compound	symmetry	theory	result
monoclinic Sr2Hf3O8	No. 12	evGW@r2SCAN	calculated minimum direct band gap 7.274 eV
orthorhombic ordered In0.4Al0.6Sb	No. 44	DFT (PBEsol)	average electron effective mass 0.05 m_0
tetragonal FeRu3Al4	No. 123	SevenNet-0 (machine-learned potential)	bulk modulus B 158 GPa
rhombohedral ordered In0.5Al1.5O3	No. 148	DFT (PBEsol)	E_f -2.6 eV/atom